Simulation summary

compound, symmetry, case, functional, remark, total (electronic + ionic) dielectric constant
In₃Al₄P₇, #160, -, DFT-r2SCAN, -, 10.6
K₂NaLiTeSe, #24, -, DFT-r2SCAN, -, 10.0
Sr2SnO2SeS, Cm, "+1% biaxial strain in the (100) plane, other dimensions held", DFT-PBEsol, -, 19.2
Ca₃PbF₈, #221, -0.8% biaxial strain in the (001) plane, DFT-r2SCAN, -, 9.8
GeGa₂O₄, #40, -1% biaxial strain in the (010) plane, DFT-r2SCAN, -, 9.3
Li₄CaBi₂, #166, on the lattice of Li4CaSb2, DFT-PBEsol, doubtful, 22.4
KNa₂N₉, #12, -, DFT-r2SCAN, -, 4.6
wolframite-type scandium orthotantalate, #13, +2% uniaxial strain along [100], DFT-PBEsol, -, 24.0
Mg₂Zn₂S₃Se, #6, -0.8% uniaxial strain along [010], DFT-PBEsol, -, 8.0
ZnInGaTe₂Se₂, #5, -, PBEsol+U+D3(BJ)-ATM, doubtful, 13.2
SrBi₂ZrO₆, #148, -, DFT-r2SCAN, -, 48.0
Ge₂N₂O, #36, "+1.6% biaxial strain in the (001) plane, other dimensions held", DFT-r2SCAN, -, 7.2